Calculations on a surface Ti atom (bonded to 5 N, and to C of the adsorbate; level with the adsorbate-free surface's top heavy atom; one of 2 alike) beside intact adsorbed thiophene on pristine TiN(100) (areal coverage of 0.86 per square nanometer) with r2SCAN ΔSCF on r2SCAN+rVV10 geometries (remark: its lab check passed, but had no case like this; its calibration, in a metal, may not carry over) yield a BE(Ti 2p3/2) relative to the Fermi edge with single-line experimental calibration of 455.02 eV.
Calculations on a bare anatase-phase TiO2 (101) substrate with r2SCAN ΔSCF on r2SCAN+rVV10 geometries (remark: its calibration, in a metal, may not carry over) yield a Ti 2p3/2 core ionization energy at an interior site around 6 Å deep (from the vacuum level, calibrated to one experimental peak) of 463.40 eV.
Calculations on a surface Ti atom (bonded to 6 Si, and to O and N of the adsorbate; 0.1 Å above the adsorbate-free surface's top heavy atom) beside intact adsorbed NO on bare C54-TiSi2(001) (coverage 0.64 per nm²) with RPBE ΔSCF on r2SCAN+rVV10 geometries (remark: its lab check passed, but had no case like this; the thin slab distorts; the surface is metastable, as it has a lower form; its calibration, in a metal, may not carry over; at best metastable, as a reacted form is lower) yield a BE(Ti 2p3/2) relative to the Fermi edge with single-line experimental calibration of 454.18 eV.
With LAK ΔSCF on r2SCAN geometries, we obtain for a Ti atom (bonded to 5 N at 2.05 to 2.16 Å and 1 O at 2.24 Å; bonded to the added O; 2.3 Å into the electrode from the electrode's outer plane that the polarization points towards) at O on N's site (1.1 Å into the electrode from the electrode's outer plane that the polarization points towards) in a stack of orthorhombic Hf0.5Zr0.5O2 sandwiched between two TiN(111) electrodes with 5.6 extra O/nm² (remark: atoms' shifts narrowly missed their lab check; one small model of the interface; the oxide has a head-to-head domain wall) a Ti 2p3/2 XPS peak position in binding energy (EF = 0, calibrated to one measured peak) of 455.12 eV and a shift in the titanium 2p binding energy from its average in the interior of the electrode in the structure without the defect of 0.10 eV.
With PBEsol ΔSCF on r2SCAN+rVV10 geometries, we obtain for a Ti atom (bonded to 4 Cl, and to Ru of the surface) of intact adsorbed TiCl4 on pristine ruthenium (0001) substrate (areal coverage of 0.99 per square nanometer) (remark: its lab check passed, but had no case like this; its calibration, in a metal, may not carry over; less sure for a transition metal in a compound) a BE(Ti 2p3/2) relative to the Fermi edge with single-line experimental calibration of 454.51 eV.
With r2SCAN ΔSCF, we obtain for a Ti atom (bonded to 1 C at 2.20 Å, 2 O at 2.21 to 2.51 Å and 2 Al at 2.64 to 2.93 Å; 0.3 Å outside the electrode's outer plane) in a stack of monoclinic HfO2(001) slab confined between the (001) faces of two Ti3AlC electrodes (remark: atoms' shifts narrowly missed their lab check; one small model of the interface; the stack's own moments are left out) a Ti 2p3/2 XPS peak position in binding energy (EF = 0, calibrated to one measured peak) of 454.75 eV and a shift in Ti 2p binding energy from its average over the electrode's interior titanium atoms of 0.58 eV.
Calculations on a Ti atom (bonded to 5 N at 1.93 to 2.15 Å; 2.2 Å from the defect's centre; 0.3 Å into the electrode from the electrode's outer plane) at an O vacancy (1.9 Å into the amorphous Al2O3 from the electrode's outer plane) in a stack of amorphous Al2O3 between TiN(001) electrodes with 5.2 more O per nm² with PBEsol ΔSCF on r2SCAN geometries (remark: atoms' shifts narrowly missed their lab check; one small model of the interface; the stack has a lower, rebuilt form) yield a Ti 2p3/2 XPS peak position in binding energy (EF = 0, calibrated to one measured peak) of 455.70 eV, a shift in the titanium 2p binding energy from its average in the interior of the electrode in the structure without the defect of 0.22 eV, an initial-state (IS) core-level shift ΔEIS of Ti 2p, with the mean binding energy inside the electrode of the defect-free system taken as zero of 0.19 eV and a screening term of ΔBE(Ti 2p) vs. avg. BE inside the electrode without the defect of 0.03 eV.
With r2SCAN ΔSCF, we obtain for a Ti atom (bonded to 5 N at 2.01 to 2.13 Å; in the electrode's outer plane) in a stack of monoclinic ZrO2(010) between TiN(001) electrodes (remark: atoms' shifts narrowly missed their lab check; one small model of the interface; the stack has a lower, rebuilt form; the stack's own moments are left out) a Ti 2p3/2 XPS peak position in binding energy (EF = 0, calibrated to one measured peak) of 455.09 eV and a shift in Ti 2p binding energy from its average over the electrode's interior titanium atoms of -0.04 eV.